Task: estimate the DFT (r2SCAN) result for GaZn<sub>6</sub>Ca<sub>2</sub> (space group P-3m1).
Answer: R at λ = 450 nm 66 %, R at λ = 550 nm 70 %, R at λ = 633 nm 77 % and R at λ = 650 nm 78 %

Q: What does DFT (r2SCAN) give for IrRuFeV (space group Pmmm)?
A: The theoretical band-gap energy (incl. SOC) is 0.00 eV.

Task: estimate the DFT (r2SCAN) result for WNi9Sb2 (space group P4/mmm).
Answer: W 5d partial density of states at the Fermi level per eV per W atom 1.52, Ni 3d partial density of states at the Fermi level per eV per Ni atom 0.77, Sb 5s partial density of states at the Fermi level per eV per Sb atom 0.030 and Sb 5p partial density of states at the Fermi level per eV per Sb atom 0.48

Q: What does DFT (r2SCAN) give for PdNiBaAs<sub>2</sub> (space group I-4m2)?
A: The DOS at the Fermi level is 0.69 per eV per atom.

Q: What does r2SCAN+rVV10 give for C8H14N4O4 (space group P-1)?
A: The electron effective mass at 4° from the c axis is 2.4 m₀, the electron effective mass at 9° from the a axis is 6.7 m₀ and the electron effective mass perpendicular to the ac plane is 44 m₀.

Q: What does DFT (r2SCAN) give for Pd<sub>2</sub>AgF<sub>5</sub> (space group C2/m)?
A: The theoretical minimum direct energy gap is 0.71 eV.

Q: What does DFT (r2SCAN) give for Au<sub>2</sub>Pd<sub>6</sub>Fe (space group C2/m) (remark: metallic, and in good metals electrons carry most of the heat)?
A: The Pugh's ductility index (B/G) is 3.42, the speed of sound (longitudinal) is 4.33 km/s, the transverse sound velocity is 1.99 km/s, the average sound velocity is 2.24 km/s, the Debye temperature is 269 K and the minimal lattice thermal conductivity (k<sub>min</sub>) is 0.75 W/(m·K).

Task: estimate the DFT (r2SCAN) result for SnIrFeTi (space group F-43m).
Answer: ⟨V<sub>Bader</sub>⟩(Ti) 9.7 Å3, ⟨V<sub>Bader</sub>⟩(Fe) 13.2 Å3, ⟨V<sub>Bader</sub>⟩(Ir) 21.8 Å3 and ⟨V<sub>Bader</sub>⟩(Sn) 16.2 Å3

Task: estimate the r2SCAN+rVV10 result for UZnCsS<sub>3</sub> (space group Cmcm).
Answer: ⟨V<sub>Bader</sub>⟩(Cs) 37.3 Å3, ⟨V<sub>Bader</sub>⟩(Zn) 13.2 Å3, ⟨V<sub>Bader</sub>⟩(U) 21.3 Å3 and ⟨V<sub>Bader</sub>⟩(S) 32.2 Å3

Q: What does DFT (r2SCAN) give for RhSi3As2 (space group P1)?
A: The stiffness matrix element C<sub>45</sub> is -11.0 GPa, the stiffness matrix element C<sub>46</sub> is -16.7 GPa and the stiffness matrix element C<sub>56</sub> is 1.8 GPa.

Task: estimate the r2SCAN+U result for Ag2MgNiF6 (space group Fm-3m).
Answer: maximum spin moment within an atomic sphere 1.75 μ_B

Q: What does hybrid DFT (HSE06) give for AuFr (space group Pm-3m)?
A: The theoretical minimum direct energy gap is 1.84 eV, the theoretical band-gap energy (incl. SOC) is 1.08 eV and the theoretical lowest direct bandgap including spin-orbit interaction is 1.70 eV.